Computed values

crystal, space group, system, method, remark, result
c-Si, -, "Cl_i–Ge_Si complex, charge +1, C1 symmetry, local vibrational mode: the only one, an asymmetric Si-Cl-Si stretch", RPBE at r2SCAN's lattice, may depend on the cell's size and k-points, harmonic frequency 524 cm⁻¹
hydroxylated (101) face of α-cristobalite SiO2 with 4.9 OH nm⁻² present as single silanols, -, "band of the Si-O stretch of O bonded to Hf and Si (mixed with the bend of OH bonded to Hf and Si; one mode per cell) at the reacting site after the step O-HfCl3* + N2H4 → O-HfCl2(NHNH2)* + HCl (earlier: HfCl4 binds at O-H and loses Cl as HCl), simulation cell of 1.6 nm²", rev-vdW-DF2, such values missed their lab check in r2SCAN+rVV10; the product may have lower forms, harmonic vibrational frequency 1005 cm⁻¹
β-Si3N4(0001) with 6.0 NH2/nm² and 6.0 NH/nm², -, "band of the antisymmetric N-H stretch of weakly hydrogen-bonded NH2 bonded to Si (7 modes per cell) at the reacting site before the step N-H* + MoCl5 → N-MoCl4* + HCl, simulation cell of 1.5 nm²", r2SCAN+rVV10, such values missed their lab check in r2SCAN+rVV10, intensity-weighted average harmonic wavenumber 3600 cm⁻¹; harmonic frequency with H replaced by D 2654 cm⁻¹
zinc-blende SiGe, -, "O_i–H_i complex, an ordered alloy, charge -1, Cs symmetry, local vibrational mode: the highest of 8, mainly a stretch of Si-H", RPBE at r2SCAN's lattice, "rough, as the stretch pulls hard on its neighbours", "ω_harm (64-site cell, 1 k-point) 1441 cm⁻¹"
monoclinic HfO2, P21/c, "Si on Hf's site next to Y on Hf's site, charge -1, C1 symmetry, local vibrational mode: the 3rd highest of 3, mainly a stretch of O-Si", PBEsol at r2SCAN's lattice, "its lab check passed, but had no case like this; the structure may be metastable in r2SCAN; may lie within the host's longitudinal optical band", harmonic frequency 822 cm⁻¹
4H-SiC, P6_3mc, "O_i–N_i complex, 4H polytype, charge -1, Cs symmetry, local vibrational mode: the 2nd highest of 5", HSE06 at r2SCAN's lattice, -, harmonic frequency 1102 cm⁻¹
GaN(0001) with three NH2 and one NH3 per four surface Ga atoms (one adsorbate on each), -, "band of the rock of NH3 bonded to Ga (mixed with the rock of NH2 bonded to Ga; wag of NH2 bonded to Ga; the lower in wavenumber of 2 such; 5 modes per cell), simulation cell of 1.0 nm²", r2SCAN+rVV10, the slab has an unscreened polarization field, intensity-weighted average harmonic wavenumber 884 cm⁻¹; harmonic frequency with H replaced by D 657 cm⁻¹
hydroxylated α-Al2O3(0001) (15.3 bridging OH/nm²), -, "band of the skeletal bend at Al bonded to six O (mixed with the Hf-O stretch of O bonded to two Al and Hf; Al-O stretch of O bonded to two Al and Hf; one mode per cell) at the reacting site after the step O-H* + HfCl4 → O-HfCl3* + HCl, simulation cell of 1.4 nm²", PBEsol, such values missed their lab check in r2SCAN+rVV10; the product may have lower forms, harmonic vibrational frequency 740 cm⁻¹